Calculated properties

Within a mean-field microkinetic model on RPBE//rev-vdW-DF2 (worse than guessing on published processes), thermal ALD of MoSi$_2$ from MoO$_2$Br$_2$ followed by SiCl$_4$ and then H$_2$ on the Si-terminated h-MoSi$_2$(10$\bar{1}$1) surface (doses: 10 Pa for 2 s then 100 Pa for 10 s then 100 Pa for 10 s, with 5 s purges) (remark: this model missed its lab check; some by-products' volatility is assumed; saturation is unsure, as dense layers rebuild the surface; no growth of MoSi2, with solid SiO2 favoured; that may be false, as this functional puts deposition too far uphill) is found to have a net Mo growth per cycle at 100 °C of 0.00 atoms/nm², a net Si growth per cycle at 100 °C of 0.00 atoms/nm², a net Mo growth per cycle at 200 °C of 0.00 atoms/nm², a net Si growth per cycle at 200 °C of 0.00 atoms/nm², a net Mo growth per cycle at 300 °C of 0.00 atoms/nm² and a net Si growth per cycle at 300 °C of 0.00 atoms/nm². Within a mean-field microkinetic model on optB88-vdW//rev-vdW-DF2 (worse than guessing on published processes), thermal atomic layer deposition of Mo on Mo(111) from MoO$_2$I$_2$ and Al(CH$_3$)$_3$, with MoO$_2$I$_2$ dosed first (doses: 10 Pa for 2 s then 100 Pa for 10 s, with 5 s purges) (remark: this model missed its lab check; a real surface may go on oxidising; saturation is unsure, as dense layers rebuild the surface; no growth of Mo, with solid Al2O3 favoured; that may be false, as this functional puts deposition too far uphill) is found to have a net Mo growth per cycle at 200 °C of 0.00 atoms/nm².